Simulation summary

Task: estimate the r2SCAN on r2SCAN+rVV10 geometries result for intact adsorbed SiF4 on pristine monoclinic HfO2(001) (coverage 0.95 × 10¹⁴ cm⁻²) (remark: the surface is metastable, as it has a lower form; at best metastable, as a reacted form is lower; a bond of the surface opens).
Answer: ΔE_vac relative to the adsorbate-free surface 0.39 eV

Task: estimate the r2SCAN on HSE06 geometries result for Y_Al-H_i in AlN (aluminum nitride) (charge 0, spin 1/2, about Cs symmetry, nucleus: N with 4 Al at 1.89 to 1.93 Å and 1 H at 2.04 Å, 2.04 Å from the atom with the most spin, mean of 2 alike) (remark: this charge is never the stable one; in a test radical the isotropic part was over 25% off the all-electron value).
Answer: isotropic ¹⁴N hfcc 18.2 MHz and ¹⁴N dipolar HFCC A_dip (A∥ = A_iso + 2A_dip) 4.94 MHz

Q: What does r2SCAN on HSE06 geometries give for Ca_Ga-Fe_Ga in GaN (gallium(III) nitride) (charge 0, spin 2, about Cs symmetry, nucleus: Ga with 4 N at 1.94 to 1.98 Å, 3.17 Å from the atom with the most spin) (remark: the isotropic part lacks core polarization; in a test radical the isotropic part was over 25% off the all-electron value)?
A: The A_iso(⁶⁹Ga) is 10.5 MHz and the b(⁶⁹Ga) (axial hf term, A∥ = a + 2b) is 1.20 MHz.

Task: estimate the PBEsol ΔSCF on r2SCAN+rVV10 geometries result for a Hf atom (in C9H24HfN3; bonded to 3 N, and to 2 O of the surface) of the adsorbed product of the step O-H* + Hf(NEtMe)4 → O-Hf(NEtMe)3* + HNEtMe on hydroxyl-terminated hexagonal La2O3(0001) with a surface OH density of 10.0 nm⁻² (coverage 0.83 × 10¹⁴ cm⁻²) (remark: not checked against measurements; one of several forms of this termination; the surface is metastable, as it has a lower form; the product may have lower forms; a little less sure, as it converged slowly; less sure for a transition metal in a compound).
Answer: ΔEB(Hf 4f7/2) relative to Hf with 4 N nearest neighbors in gas-phase Hf(NEtMe)4 -1.35 eV

Q: What does transition-state theory on RPBE//r2SCAN+rVV10 give for the reaction Br* + H* → HBr(g) (recombinative desorption) at facing atoms of two dimer rows (Ge-Br and Sn-H) on Ge(001)-(2×1) with no spectator adsorbates around the reaction site (2.56 nm² supercell) (remark: r2SCAN+rVV10 missed its lab check on barriers)?
A: The log10 of the rate constant in s⁻¹ at 300 °C is 6.1, the log10 of the rate constant in s⁻¹ at 400 °C is 7.1 and the log10 of the rate constant in s⁻¹ at 500 °C is 7.9.

Q: What does HSE06 give for the point defect F_P in GaP (gallium(III) phosphide) (remark: a charge may not be stable; a further charge may be stable)?
A: The lowest stable charge state is -2 e.

Task: estimate the r2SCAN on r2SCAN+rVV10 geometries result for the reaction Si-O + H2S → Si-SH + H-O of one molecule with one Si-O bond in amorphous organosilicate dielectric (SiCOH) with a CH2 bridge fraction of 0.25 (model composition Si32C16O48H32) (a single typical 1.62 Å bond between the attacked Si (bound to 4 O) and the leaving O (bound to 2 Si, bond angle 136°)) (remark: not checked against measurements; the glass is a bond-switching model).
Answer: pre-reactive complex energy relative to the separated reactants (free molecule and empty glass) 0.69 eV

Q: What does HSE06 give for Al_Ge-F_O in quartz-type germanium oxide (charge -1, spin 1/2, about C1 symmetry, nucleus: O with 1 Ge at 1.71 Å and 1 Al at 1.74 Å, 3.23 Å from the atom with the most spin) (remark: this charge is never the stable one)?
A: The local p-channel spin population (PAW-sphere projection) is 0.004 electrons.